Calculated properties

Q: What does HSE06 give for a neutral Ca monovacancy in tetragonal Ca₂ZnSn intermetallic (space group P4/mmm, #123) (supercell size: 32 atoms, reference: pure elements) (remark: doubtful: it includes the strain energy of another functional's geometry)?
A: The E_f is 1.54 eV.

Q: What does r²SCAN give for a (112̄0) slab of rhombohedral calcium titanium antimonide CaTiSb₂ (space group R3m, #160) (6.0 Å thin film)?
A: The surface energy per unit area is 0.78 J m-2.

Task: estimate the r²SCAN result for the (10-10) surface of Ta2Ni3Ge (space group P63/mmc) (12.6 Å film).
Answer: average nearest-neighbor distance 2.467 angstrom, slab thickness between the outermost nuclei 11.16 angstrom and minimum interatomic distance 2.279 angstrom

Task: estimate the r²SCAN result for Nb substituting for Ag in AgAlS2 (space group P3m1) (1 in 9).
Answer: substitutional energy 1.71 eV

Q: What does HSE06 give for a (1 1 0) slab of tetragonal Fe₃PtNi₂ intermetallic (space group P4/mmm, #123) (3.6 Å thin film)?
A: The net spin moment is 2.01 μB per atom.

Task: estimate the GGA-PBEsol result for a (1 0 0) slab of orthorhombic TaPd₂ intermetallic (space group Immm, #71) (7.1 Å thin film).
Answer: work function 4.54 eV

Task: estimate the r²SCAN result for a (1 0 0) slab of tetragonal scandium manganese silicide ScMnSi (space group P4/nmm, #129) (9.4 Å thin film).
Answer: DOS within ~0.2 eV of E_F 0.571 states/eV per atom, spin polarization around the Fermi energy -8.36 % and maximum local spin moment 3.415 Bohr magnetons

Q: What does TM give for a neutral C interstitial in SrLaAg2Ge2 (space group P-3m1) (24-atom cell)?
A: The DOS within ~0.4 eV of E_F is 0.452 states/eV per atom.

Q: What does HSE06 give for triclinic ordered Cd₀.₂₅Zn₀.₅Hg₀.₂₅S₀.₇₅Se₀.₂₅ (space group P1, #1) (remark: doubtful: it includes the strain energy of another functional's geometry)?
A: The enthalpy of formation is -0.68 eV per atom.

Task: estimate the HISS result for Hf-site Ru in 1T-hafnium(IV) selenide (space group P3̄m1, #164) (25% Ru-doped).
Answer: calculated energy gap between occupied and unoccupied states 0.265 eV, total spin magnetic moment of the cell 2 Bohr magnetons and maximum local spin moment 1.692 Bohr magnetons

Q: What does r2SCAN+SOC give for P-site C (next to 1 Al and 3 Ga) in monoclinic ordered Ga₃.₅Al₀.₅N₃P (space group Cm, #8) (1 in every 4 substituted)?
A: The calculated largest energy gap near the Fermi level is 0.299 eV and the calculated energy gap between occupied and unoccupied states is 0.000 eV.

Task: estimate the r2SCAN+SOC result for tetragonal iridium indium selenide Ir₄InSe₈ (space group I4̄m2, #119).
Answer: DOS within ~0.4 eV of E_F 0.444 states/eV per atom

Q: What does HSE06 give for orthorhombic K₂Ag₂GeS₄ (space group Fddd, #70)?
A: The a is 6.408 angstrom, the b-axis length is 13.61 angstrom, the unit-cell edge length c is 21.25 angstrom, the crystal density is 3.546 g/cm^3, the average nearest-neighbor distance is 2.500 angstrom and the minimum interatomic distance is 2.229 angstrom.

Q: What does LDA give for tetragonal ordered Cs₀.₅K₀.₅InPb (space group P4mm, #99) (remark: doubtful)?
A: The DOS within ~0.4 eV of E_F is 0.233 states/eV per atom.

Q: What does r²SCAN give for a (0 1 0) slab of monoclinic francium rubidium copper telluride FrRbCu₂Te₂ (space group Cm, #8) (8.7 Å thin film)?
A: The average nearest-neighbor distance is 2.747 angstrom, the slab thickness between the outermost nuclei is 7.201 angstrom and the minimum interatomic distance is 2.378 angstrom.

Q: What does r²SCAN give for Rh3Co4 (space group R3m)?
A: The DOS within ~0.4 eV of E_F is 1.042 states/eV per atom, the spin polarization around the Fermi energy is -42.50 % and the maximum local spin moment is 2.171 Bohr magnetons.

Q: What does HSE12 give for Ge substituting for Ga in Zr2Pt2GaAl (space group P-6m2) (1 in 6)?
A: The DOS within ~0.4 eV of E_F is 0.481 states/eV per atom.

Q: What does optPBE-vdW give for a (0 0 1) slab of monoclinic Sr₃Au₂Sn₂ intermetallic (space group C2/m, #12) (15.1 Å thin film) (remark: doubtful: it includes the strain energy of another functional's geometry)?
A: The surface energy per unit area is 0.72 J m-2.

Q: What does GGA-PBEsol give for a (0001) surface slab of MgGa₂ intermetallic (~10 Å thick) (remark: doubtful)?
A: The DOS within ~0.2 eV of E_F is 0.444 states/eV per atom.

Q: What does PET-OMat-S (machine-learned potential) give for a neutral Cr monovacancy in cubic NbMoCr₄ intermetallic (space group F4̄3m, #216) (supercell size: 24 atoms, reference: pure elements)?
A: The E_f is 2.07 eV.

Task: estimate the AM05 result for Rh-site Ni (next to 1 As, 2 Rh and 5 Sn) in monoclinic rhodium tin arsenide Rh₄Sn₃As (space group Pm, #6) (1 in every 16 substituted) (remark: doubtful: it includes the strain energy of another functional's geometry).
Answer: substitutional energy 0.44 eV

Q: What does HSE12 give for the (001) surface of BaSO4 (space group Pnma) (7.1 Å film) (remark: doubtful: it includes the strain energy of another functional's geometry)?
A: The surface energy per unit area is 0.34 J m-2.

Q: What does PBEsol+DMFT give for orthorhombic vanadium nickel silicide V₁₂NiSi₃ (space group Pmmm, #47)?
A: The maximum PM-phase persistent d-shell moment is 0.350 Bohr magnetons and the largest equal-time local magnetic moment of any d shell is 1.896 Bohr magnetons.

Task: estimate the rVV10 result for rhombohedral silver ruthenium bromide Ag₂RuBr₆ (space group R3̄, #148).
Answer: net spin moment 0.22 μB per atom